First-principles data

Q: What does PBEsol give for CsCl-type RhAl?
A: The volume per atom is 13 Å³/atom.